Y6AuAg5 (P2/m), zinc at the gold position, on 1 of 4 sublattice sites; SevenNet-0 (machine-learned potential); substitutional energy: 1.03 eV
Ge3Si3C4 (Imm2), phosphorus at the germanium position (site 1 of 3), on 1 of 15 sublattice sites; r²SCAN+rVV10+SOC (remark: doubtful: it includes the strain energy of another functional's geometry); substitutional energy: 0.86 eV
Ba3Zr2TaO9 (P-3m1), yttrium at the zirconium position, on 1 of 4 sublattice sites; DFT (r2SCAN); substitutional energy: -0.81 eV
L12 TiPd3, tantalum at the titanium position, on 1 of 8 sublattice sites; TM (remark: doubtful: it includes the strain energy of another functional's geometry); substitutional energy: 1.13 eV
NiAl2O4 (I41/amd), Fe substituting for Al, 1 in 8; DFT (PBEsol); substitutional energy: 4.22 eV
Al2O3 (Pbcn), antimony at the aluminum position, on 1 of 16 sublattice sites; vdW-DF2 (remark: doubtful: it includes the strain energy of another functional's geometry); substitutional energy: 7.79 eV
SrNi2Si2N (I4/mmm), lanthanum at the strontium position, on 1 of 5 sublattice sites; r²SCAN+SOC (remark: doubtful: it includes the strain energy of another functional's geometry); substitutional energy: -0.86 eV
CaCuO2 (P4/mmm), iron at the calcium position, on 1 of 8 sublattice sites; DFT (r2SCAN); substitutional energy: 4.56 eV
HfCoSi (Pnma), bismuth at the cobalt position, on 1 of 8 sublattice sites; SOGGA11; substitutional energy: 3.60 eV
Nb4C2SiGe (P-6m2), nitrogen at the carbon position, on 1 of 8 sublattice sites; MACE-MPA-0 (machine-learned potential); substitutional energy: -0.33 eV
m-LaNbO4, silver at the niobium position, on 1 of 4 sublattice sites; DFT (r2SCAN); substitutional energy: 13.52 eV
Rb2CrH5 (P4/mmm), nickel at the chromium position, on 1 of 4 sublattice sites; rev-vdW-DF2 (remark: not the ground state; doubtful: it includes the strain energy of another functional's geometry); substitutional energy: -0.48 eV
Mg3BN3 (P4/mmm), Sn substituting for B, 1 in 4; DFT (PBEsol); substitutional energy: 5.50 eV
Ga2AlN3 (Pm), indium at the aluminum position (site 2 of 2), on 1 of 8 sublattice sites; r²SCAN+rVV10; substitutional energy: 3.41 eV
Pd2GeSi (P4mm), silver at the palladium position (10-fold site), on 1 of 16 sublattice sites; MACE-MPA-0 (machine-learned potential); substitutional energy: 1.52 eV
CaNb6Sn6 (P6/mmm), Al substituting for Sn (site 2 of 3), 1 in 18; MACE-MPA-0 (machine-learned potential); substitutional energy: 0.47 eV
YAuSi (P31m), lithium at the gold position, on 1 of 9 sublattice sites; hybrid DFT (HSE06); substitutional energy: 0.24 eV
Ba2FeTaO6 (Fm-3m), nickel at the iron position, on 1 of 4 sublattice sites; DFT (PBEsol) (remark: not the ground state); substitutional energy: 1.61 eV
SrSc2O4 (Fd-3m), Hg substituting for Sc, 1 in 8; DFT (LDA) (remark: doubtful: it includes the strain energy of another functional's geometry); substitutional energy: 9.54 eV
HfSe (I41md), iodine at the selenium position, on 1 of 18 sublattice sites; PET-OMat-S (machine-learned potential); substitutional energy: 2.90 eV
InGa3P3Sb (Pm), lead at the indium position, on 1 of 4 sublattice sites; mBEEF (remark: doubtful: it includes the strain energy of another functional's geometry); substitutional energy: 1.51 eV
Cd3SbBr3 (Pm), mercury at the cadmium position (site 1 of 3), on 1 of 12 sublattice sites; WC (remark: doubtful: it includes the strain energy of another functional's geometry); substitutional energy: 0.33 eV
Y3CuGeS7 (P63), chlorine at the sulfur position (site 2 of 3), on 1 of 28 sublattice sites; r²SCAN+D3(BJ)-ATM; substitutional energy: 0.65 eV
HgGeF6 (R-3), Zn substituting for Hg, 1 in 4; r²SCAN+D3(BJ)-ATM; substitutional energy: -2.69 eV